At the PBEsol level, Pb4SnS3Te2 in Imm2 shows an atomic volume of 28.4 Å^3/atom.